Formula	Symmetry	Case	Theory	Median heat-carrier MFP [nm]	κ-weighted median phonon speed [km s⁻¹]	Median relaxation time τ of the heat carriers [ps]
NaNdSe2	R-3m	at T = 300 K	r2SCAN+rVV10	20	1.8	11
PbCl2-type europous chloride	-	at T = 300 K	r2SCAN+rVV10	8.9	1.7	4.9